DFT results

GGA-PBEsol predicts that a neutral S vacancy (site 7 of 12) in Ca<sub>4</sub>Hf<sub>3</sub>ZrS<sub>12</sub> in No. 6 (40-atom supercell) (remark: doubtful) has a net spin magnetisation per cell of 0.379 μ_B and a largest local spin magnetic moment μ<sub>spin</sub> of 0.084 μ_B.
GGA-PBE predicts that C substituting for N in wurtzite indium(III) nitride (x_C = 12.5%) (remark: doubtful) has a net spin magnetisation per cell of 0.231 μ_B and a largest local spin magnetic moment μ<sub>spin</sub> of 0.075 μ_B.
rev-vdW-DF2 gives Be substituting for B (site 1 of 2) in BN in P3m1 (under +1% of biaxial strain in the (0001) plane, 25% Be) (remark: doubtful: the moment doesn't fit the electron count, so bands are partly filled on this k-mesh) a net spin magnetisation per cell of 0.651 μ_B and a largest local spin magnetic moment μ<sub>spin</sub> of 0.403 μ_B.
GGA-PBEsol predicts that Zr substituting for Sc (site 2 of 2) in LaSc<sub>2</sub>RuO<sub>6</sub> in No. 146 (x_Zr = 12.5%) has a net spin magnetisation per cell of 3 μ_B and a largest local spin magnetic moment μ<sub>spin</sub> of 0.490 μ_B.
GGA-PBEsol predicts that a neutral Cl vacancy in Ca<sub>2</sub>AsCl in No. 156 (36-atom supercell) has a net spin magnetisation per cell of 1 μ_B and a largest local spin magnetic moment μ<sub>spin</sub> of 0.027 μ_B.
TASK gives P substituting for C in 3C-SiC in F-43m (1 in 16) (remark: doubtful) a net spin magnetisation per cell of 0.104 μ_B and a largest local spin magnetic moment μ<sub>spin</sub> of 0.003 μ_B.
GGA-PBE gives Mn substituting for Ru (next to 1 Ge, 6 Ru and 6 Si) in Ru4GeSi3 in R3 (12.5% Mn) (remark: doubtful: the moment doesn't fit the electron count, so bands are partly filled on this k-mesh) a net spin magnetisation per cell of 3.415 μ_B and a largest local spin magnetic moment μ<sub>spin</sub> of 2.822 μ_B.
GGA-PBE gives a neutral Al vacancy (site 2 of 5) in ordered AlP<sub>0.4</sub>As<sub>0.6</sub> in No. 8 (30-atom supercell) a net spin magnetisation per cell of 0.995 μ_B and a largest local spin magnetic moment μ<sub>spin</sub> of 0.140 μ_B.
r²SCAN predicts that a neutral O vacancy in manganese monoxide in No. 166 ((0001)-oriented, in-plane biaxial strain of +4.5%, supercell size 32 atoms) has a net spin magnetisation per cell of 0.000 μ_B and a largest local spin magnetic moment μ<sub>spin</sub> of 4.221 μ_B.
HSEsol gives a neutral Se vacancy in HfSSe in No. 164 (24-atom supercell) (remark: doubtful) a net spin magnetisation per cell of 0.000 μ_B.
GGA-PBEsol predicts that a neutral Hf vacancy in Ba<sub>2</sub>HfZrO<sub>6</sub> in No. 123 (40-atom supercell) (remark: doubtful: the moment doesn't fit the electron count, so bands are partly filled on this k-mesh) has a net spin magnetisation per cell of 3.771 μ_B and a largest local spin magnetic moment μ<sub>spin</sub> of 0.382 μ_B.
r²SCAN predicts that Mg substituting for Na (site 1 of 3) in ordered NaCl<sub>0.75</sub>Br<sub>0.25</sub> in No. 71 (biaxial ε<sub>∥</sub> = -0.75% on (100), 25% Mg) (remark: doubtful: the moment doesn't fit the electron count, so bands are partly filled on this k-mesh) has a net spin magnetisation per cell of 0.823 μ_B and a largest local spin magnetic moment μ<sub>spin</sub> of 0.151 μ_B.